r2SCAN gives SrCaW$_{2}$O$_{8}$ [No. 119] an E$_{f}$ of -2.82 eV per atom.